Task: estimate the r2SCAN meta-GGA result for Al2Cu4Pt [C2/m, No. 12].
Answer: E_form -0.41 eV per atom